First-principles data

Crystal	Symmetry	Case	Functional	Remark	Result
CdPb₂O₂I₂	#12	-	rVV10	without LO-TO splitting	highest-frequency Γ mode without LO–TO splitting 414 cm-1
AuWTa₂	#40	-	HSE12	-	computed VBM–CBM gap 0.00 eV
SnCd₂GeAs₄	#121	-	HISS	-	average DOS within approximately ±0.4 eV of the Fermi level 0.054 states/eV per atom
Ag2Cu3	P4/nmm	(101) surface, 11.3 Å film	DFT (PBEsol)	-	average DOS within approximately ±0.2 eV of the Fermi level 0.284 states/eV per atom